Calculated properties

compound & space group & case & functional & work function [eV] \\
\hline
Mo & - & (001) film, about 8 Å thick, with W for the outermost Mo & PBE & 4.24 \\
ordered Ta$_{0.5}$Nb$_{0.5}$N(11$\bar{2}$0) surface & P$\bar{6}$m2 & d$_{slab}$ = 5.9 Å & PBEsol & 4.24 \\
PdNiAgIn2 & P3m1 & (11-20) surface, 6.5 Å film & PBEsol & 4.45 \\
SnBi & - & slab model of the (100) surface, around 9 Å in thickness & r2SCAN & 4.28 \\